{"compound": "Ru occupying Ti sites at the (113) twin plane in C54 TiSi2", "system": "2.79 solute atoms per nm², with a the shortest axis and c the longest", "method": "r²SCAN", "remark": "the solute changed the boundary's structure", "nearest-neighbour Ru–Si spacing (minimum) [Å]": 2.36, "q_Bader(Ru solute) [e]": -1.18, "segregation-induced normal expansion of the grain boundary, relative to the undecorated boundary [Å]": 0.02}
{"compound": "elemental silicon (Si)", "system": "nearest-neighbor Mn_i–Au_Si pair, in its lowest form at each charge", "method": "HSE06", "lowest principal elastic dipole moment at charge -1 and EF = Ev (positive sign: defect expands the lattice) [eV]": 7.3, "second-largest principal value of the elastic dipole tensor Pij at q = -1 with the Fermi level at the valence band edge (positive sign for expansion) [eV]": 7.3, "elastic dipole tensor, max. principal value (q = -1, EF at VBM, > 0 for expansion) [eV]": 9.1}
{"compound": "zirconium disilicide (ZrSi2)", "space_group": "Cmcm, no. 63", "system": "migration of the helium interstitial", "method": "r²SCAN", "remark": "not checked against measurements; reaching this path from the most stable site may cost more", "classical energy barrier to three-dimensional migration (no ZPE) [eV]": 1.89, "3D migration energy barrier Em with zero-point correction [eV]": 1.87}
{"compound": "reaction TaF5* → TaF4* + F* on Si-terminated TaSi2(10-12) precovered with 15.7 F per nm²", "system": "1.53 nm² cell", "method": "harmonic transition-state theory on optB88-vdW//rev-vdW-DF2", "remark": "the same calculation in rev-vdW-DF2 missed its lab check on clean surfaces' barriers; the surface itself rearranges; the layer rearranges into a lower form than its reference; an adsorbed state may be short-lived; it may split as it lands; the layer has a lower arrangement that the search missed; counts from the reactant's rearranged layer; the search may have missed a lower arrangement of the layer; may include a further rebuilding of the surface; may be too fast, as any rise to the separated fragments isn't counted", "log10 of the forward rate coefficient in s⁻¹ at 200 °C": 6.3, "log10 of the forward rate coefficient in s⁻¹ at 300 °C": 7.3, "log10 of the forward rate coefficient in s⁻¹ at 400 °C": 8.1}
{"compound": "clean Rh(111)", "system": "band of the scissor of NH2 bonded to N and Rh (one mode per cell) at the reacting site after the step N2H4 → NHNH2* + H* (N2H4 dissociates at a bond to H), 1.0 nm² cell", "method": "PBEsol", "remark": "such values missed their lab check in r2SCAN+rVV10; the product may have lower forms", "harmonic wavenumber [cm^-1]": 1519}
{"compound": "transition state of the gas-phase protolysis Ru(C2H5)Cp(CO)2 + PH3 → Ru(PH2)Cp(CO)2 + C2H6", "system": "singlet path", "method": "ωB97X-D3(BJ)", "H-C distance (forming bond) [Å]": 1.54, "Mayer bond order (MBO) of the H–C bond being formed": 0.27}
{"compound": "reaction Ni(CH2CHCH2)(Cp)* → Ni(Cp)* + CH2CHCH2* on Si-terminated NiSi2(111) precovered with 5.2 H per nm²", "system": "1.15 nm² cell", "method": "rev-vdW-DF2", "remark": "this method missed its lab check on clean surfaces' barriers; the layer rearranges into a higher form than its reference, and a lower one may exist; DFT didn't follow the whole path", "activation energy (Ea) relative to the adsorbed reactant state [eV]": 0.52, "transition-state energy referenced to the vapor-phase reactant [eV]": -1.03, "ETS(covered) − ETS(clean), both relative to the gas phase [eV]": 0.38}
{"compound": "solid C7H16BN (SMILES [BH3-][N+]12CCC(CC1)CC2)", "system": "molecular crystal, space group P213, 4 formula units per primitive cell", "method": "r2SCAN-D4//rev-vdW-DF2", "remark": "the same calculation in rev-vdW-DF2 missed its lab check on differences between like compounds; melting and decomposition are ignored", "common logarithm of the equilibrium vapor pressure in Pa at 25 °C": 0.3, "common logarithm of the equilibrium vapor pressure in Pa at 75 °C": 2.3, "common logarithm of the equilibrium vapor pressure in Pa at 125 °C": 3.8, "common logarithm of the equilibrium vapor pressure in Pa at 175 °C": 5.0, "sublimation temperature at 1 Torr vapor pressure [K]": 343}
{"compound": "amorphous 4:1:1 indium-gallium-zinc oxide", "system": "In atom (neighbours O at 2.13, 2.13, 2.18, 2.21 and 2.23 Å; H at 1.86 Å; nearest metal Ga at 3.13 Å; 1.86 Å from the defect) at an O vacancy with one H 4.1 Å away (charge -1; as H on metal; the missing O was bonded to 3 In and 1 Ga; the metals nearest to the vacant site are In at 1.6 Å, In at 1.7 Å, In at 2.5 Å, In at 3.3 Å and In at 3.4 Å)", "method": "r²SCAN", "remark": "not checked against measurements; a learned potential made the glass; it may ionize in a larger cell; metals trap two of the electrons, and in HSE06 such forms are almost never as stable as charge +1; without the cell's charged background, about 0.2 eV higher per unit of positive charge; with the core hole its sign may differ", "In 1s XPS binding energy shift (initial-state approximation) referenced to the mean of all In sites in the defect-free film [eV]": -0.05, "initial-state In 1s core-level binding energy shift relative to the same atom in the defect-free structure [eV]": 0.07}
{"compound": "SiH3Br + H2 → SiH4 + HBr (gas-phase protonolysis)", "method": "ωB97M-V//ωB97X-D3(BJ)", "remark": "this method missed its lab check on activation energies", "Δ‡H at 298 K (singlet PES, referenced to separated reactants) [kJ mol⁻¹]": 223.0}
{"compound": "amorphous 2:3:1 indium-gallium-zinc oxide", "system": "O atom (bonded to 3 Ga; 3.74 Å from the defect) at interstitial H (charge -1; as a hydroxyl; nearest metals Ga at 2.6 Å, Ga at 2.6 Å, Ga at 2.8 Å, Ga at 3.4 Å and Zn at 3.4 Å)", "method": "LAK on r2SCAN geometries", "remark": "such values missed their lab check; a learned potential made the glass; it may ionize in a larger cell; metals trap two of the electrons, and in HSE06 such forms are almost never as stable as charge +1", "¹⁷O quadrupole coupling C_Q (eQV_zz/h) [MHz]": 5.41}
{"compound": "indium zinc oxide (amorphous, 1 In per 3 Zn)", "system": "Zn atom (bonded to 4 O; 3.27 Å from the defect) at an O vacancy with one H 4.1 Å away (charge -1; as H on metal; the missing O was bonded to 1 In and 3 Zn; the metals nearest to the vacant site are In at 1.4 Å, Zn at 1.8 Å, Zn at 2.1 Å, Zn at 2.7 Å and Zn at 3.3 Å)", "method": "r²SCAN", "remark": "such values missed their lab check; a learned potential made the glass; it may ionize in a larger cell; metals trap two of the electrons, and in HSE06 such forms are almost never as stable as charge +1", "⁶⁷Zn quadrupole coupling C_Q (eQV_zz/h) [MHz]": 19.7, "asymmetry parameter of the nuclear quadrupole interaction": 0.71}
{"compound": "clean Ru(0001)", "system": "C atom (in C6H5S; bonded to H and 2 C) of reacted PhSH (split into C6H5S (on Ru) and H (on Ru)), coverage 0.99 per nm²", "method": "RPBE ΔSCF on r2SCAN+rVV10 geometries", "remark": "not checked against measurements; other products may be lower", "core-level C 1s binding-energy shift (relative to C bonded to H and 2 C in gaseous PhSH, C-C 1.39 to 1.40 Å, after adding the adsorbate-free surface's work function) [eV]": -0.80}
{"compound": "indium gallium oxide (amorphous, 1 In per 2 Ga)", "system": "Ga atom (bonded to 5 O; 3.37 Å from the defect) at interstitial H (charge +1; as a hydroxyl; nearest metals Ga at 2.3 Å, In at 2.7 Å, Ga at 3.1 Å, In at 3.3 Å and Ga at 3.3 Å)", "method": "r²SCAN", "remark": "not checked against measurements; a learned potential made the glass; without the cell's charged background, about 0.2 eV higher per unit of positive charge; with the core hole its sign may differ", "Ga 1s XPS binding energy shift (initial-state approximation) referenced to the mean of all Ga sites in the defect-free film [eV]": 0.09, "initial-state Ga 1s core-level binding energy shift relative to the same atom in the defect-free structure [eV]": 0.06}
{"compound": "Ta", "space_group": "Im-3m", "system": "Hf on Ta's site at the ⟨100⟩ edge dislocation, Burgers vector ⟨100⟩, line along ⟨011⟩, glide plane (011), one defect per 9.3 Å of line", "method": "PBEsol", "Hf nearest-neighbour distance in bulk [Å]": 2.89, "Löwdin atomic charge on Hf (bulk) [e]": -0.05}
{"compound": "aluminium nitride (AlN)", "system": "Hf_Al center, charge 0, spin 1/2, about Cs symmetry, nucleus: Al with 4 N at 1.87 to 1.90 Å, 5.27 Å from the atom with the most spin", "method": "DD-PBE0 on HSE06 geometries", "²⁷Al nuclear quadrupole coupling constant (NQCC) [MHz]": 2.19, "site spin magnetisation (Voronoi-cell integration) [electrons]": 0.007}
{"compound": "TiN(111)/o-Hf0.5Zr0.5O2/TiN(111) heterostructure with extra O at an areal density of 5.6 nm⁻²", "system": "O atom (bonded to 3 Ti at 2.18 to 2.19 Å and 2 Zr at 2.27 to 2.36 Å; 2.9 Å from the defect's centre; 1.3 Å outside the electrode's outer plane that the polarization points away from) at H on O's site (1.2 Å outside the electrode's outer plane that the polarization points away from) in a stack", "method": "PBEsol ΔSCF on r2SCAN geometries", "remark": "atoms' shifts narrowly missed their lab check; one small model of the interface; the oxide has a head-to-head domain wall; the shift's zero is unsure by a few tenths of an eV", "O 1s core-level binding-energy shift relative to the mean line 3 to 5.5 Å from the metal in the defect-free orthorhombic Hf0.5Zr0.5O2 [eV]": -0.28, "initial-state part of the O 1s shift (relative to the mean line 3 to 5.5 Å from the metal in the orthorhombic Hf0.5Zr0.5O2 without the defect) [eV]": 0.29, "final-state (screening) part of the O 1s shift (relative to the mean line 3 to 5.5 Å from the metal in the orthorhombic Hf0.5Zr0.5O2 without the defect) [eV]": -0.57}
{"compound": "O2 on Al/Ru-terminated RuAl(110)", "method": "detailed balance with unit sticking on RPBE//rev-vdW-DF2", "remark": "the same calculation in rev-vdW-DF2 missed its lab check on binding energies; some starts fell apart, so it may be short-lived", "log10 k_des (s⁻¹) at 200 °C": 0.3, "log10 k_des (s⁻¹) at 300 °C": 3.1, "log10 k_des (s⁻¹) at 400 °C": 5.1}
{"compound": "gaseous Si(OMe)3(dmp)", "system": "name: (3-dimethylaminopropyl)trimethoxysilane", "method": "B2GP-PLYP-D3(BJ)//ωB97X-D3(BJ)", "remark": "not checked against measurements", "IE_v [eV]": 8.02, "IE_ad [eV]": 7.13}
{"compound": "indium zinc oxide (amorphous, 2 In per 1 Zn)", "system": "O atom (bonded to 3 In; 2.74 Å from the defect) at interstitial H (charge +1; as a hydroxyl; nearest metals In at 2.6 Å, In at 2.6 Å, In at 2.6 Å, In at 2.7 Å and Zn at 2.8 Å)", "method": "r²SCAN", "remark": "not checked against measurements; a learned potential made the glass; includes a lasting rearrangement of the glass; without the cell's charged background, about 0.2 eV higher per unit of positive charge; with the core hole its sign may differ", "O 1s XPS binding energy shift (initial-state approximation) referenced to the mean of all O sites in the defect-free film [eV]": -0.12, "initial-state O 1s core-level binding energy shift relative to the same atom in the defect-free structure [eV]": -0.24}
{"compound": "amorphous Al2O3 on amorphous InGaZnO4", "system": "O vacancy with added N (charge +4; spin moment 1 μB; 0.4 Å into the amorphous Al2O3 from the interface; nearest its centre are N at 0.0 Å, O at 1.3 Å and O at 1.5 Å) in a stack", "method": "PBEsol on HSE06 geometries", "remark": "atoms' shifts narrowly missed their lab check; one small model of the interface; includes a wider rearrangement of the stack; an unsure alignment; atoms move off their sites; the passivant doesn't stay bonded at the defect", "initial-state O 1s core-level shift (CLS) in binding energy due to the defect for a single atom at 3.6 Å from its centre (lower in value of 2 inequivalent sites there) [eV]": 0.35, "defect-induced initial-state O 1s binding-energy shift for one atom 3.6 Å from the defect center (higher-valued of 2 site types at that distance) [eV]": 1.05, "initial-state Al 2p BE with the defect minus that without it, for one atom 3.6 Å from the defect center [eV]": 0.76, "initial-state O 1s BE with the defect minus that without it, for one atom 3.7 Å from the defect center [eV]": 0.42}
{"compound": "Hf0.5Zr0.5O2, polar orthorhombic Pca21 structure, O sublattice 1.56% vacant with no charge compensation", "system": "(001) film at 0% biaxial strain, one quasi-random Hf16Zr16O63 cell, uniform polarization reversal with oxygen crossing the cation planes, through Pbcm", "method": "r2SCAN+rVV10", "average anion displacement relative to the cations [Å]": 0.692, "path-averaged Z* per anion [e]": -2.03}
{"compound": "clean Cu(111)", "system": "C atom (bonded to 2 H, N and C) of intact adsorbed (3-dimethylaminopropyl)dimethylindium, coverage 1.14 per nm²", "method": "PBEsol ΔSCF on r2SCAN+rVV10 geometries", "remark": "not checked against measurements; partly dissociated, with a bond stretched by over 18%; at best metastable, as a reacted form is lower", "core-level C 1s binding-energy shift (relative to C bonded to 2 H, N and C in gaseous InMe2(dmp), after adding the adsorbate-free surface's work function) [eV]": -1.23}
{"compound": "Al(001)/P4mm-BaTiO3(001)/Al(001) junction in short circuit", "system": "16 cation planes thick, ending in TiO2 below and BaO above, fcc Al strained to fit the film, started as one domain, polarized away from the top interface, planes counted from the interface that the polarization points away from", "method": "r2SCAN+rVV10", "remark": "not checked against measurements; an electrode reconstructed", "mean Bader charge per cation in cation plane 13 [e]": 1.55, "mean Bader charge per cation in cation plane 14 [e]": 2.24, "mean Bader charge per cation in cation plane 15 [e]": 1.56, "mean Bader charge per cation in cation plane 16 [e]": 1.95}
{"compound": "alpha-Al2O3", "space_group": "R-3c", "system": "F on O's site next to Hf on Al's site, charge 0, atom: O with 2 Al at 1.77 to 1.79 Å and 1 Hf at 2.05 Å, 2.0 Å from the defect", "method": "PBEsol ΔSCF on r2SCAN geometries", "remark": "such values missed their lab check", "O 1s core-level binding energy shift from the defect-free crystal [eV]": -1.04}
{"compound": "Zr2Si", "space_group": "I4/mcm", "system": "randomly placed Zr atoms on Si sites, 6.2 per 100 lattice sites, or 19% of the Si sites", "method": "PBEsol", "minimum Si–Si nearest-neighbor distance [Å]": 2.51, "shortest Si–Zr distance [Å]": 2.67, "minimum Zr–Zr nearest-neighbor distance [Å]": 2.76}
{"compound": "bond scission of adsorbed CH3CHCH that gives CH3CCH* and H* on iridium (100)", "method": "r2SCAN+rVV10//rev-vdW-DF2", "remark": "the same calculation in rev-vdW-DF2 missed its lab check", "activation energy (Ea) relative to the adsorbed reactant state [eV]": 0.05}
{"compound": "gallium(III) nitride (GaN)", "system": "nearest-neighbor Be_Ga–As_N pair, charge +1, Cs symmetry, atom: the defect's Be, with 3 N and 1 As as neighbours", "method": "r²SCAN", "remark": "the structure may be metastable in r2SCAN; the structure changed as it relaxed", "ωE (stiffest axis, all other atoms clamped) [cm^-1]": 633, "ν̃_E (intermediate-stiffness axis, all other atoms fixed) [cm^-1]": 622, "single-atom vibrational frequency in the softest direction with all other atoms frozen [cm^-1]": 565}
{"compound": "(Zn, Zr)-codoped Al0.75Sc0.25N in the rocksalt structure (2.08% and 2.08% of cation sites, respectively)", "system": "stress-free, one quasi-random Al34Sc12ZrZnN48 cell", "method": "PBEsol", "remark": "the same calculation in r2SCAN+rVV10 missed its lab check", "total energy relative to the wurtzite structure [meV per formula unit]": 83.2}
{"compound": "clean NiAl(110) surface with an adsorbed Sb_3 cluster", "system": "lowest form found, unreacted with the surface", "method": "RPBE", "remark": "the same calculation in r2SCAN+rVV10 missed its lab check", "Eb/n relative to isolated adatoms (positive = attractive) [eV]": 0.07, "detachment energy of one atom to an isolated adatom [eV]": 0.13, "Eb/n relative to isolated gas-phase atoms (positive = bound) [eV]": 3.06}
{"compound": "the gas-phase insertion SiH2Cl2 + GeH2 → GeH3SiHCl2", "method": "CCSD(T)//ωB97X-D3(BJ)", "ΔrH(298 K) [kJ mol⁻¹]": -175.5}
{"compound": "gaseous CdBr2 in the saturated vapor over solid CdBr2", "system": "layered structure, space group R-3m, 1 formula unit per primitive cell", "method": "rev-vdW-DF2", "remark": "this method missed its lab check on differences between like compounds; melting and decomposition are ignored; the volume may be wrong, to judge by measurements; this functional's sublimation energies depend on the pseudopotentials", "vapour-phase mole fraction at the temperature where the vapour pressure reaches 1 Torr": 1}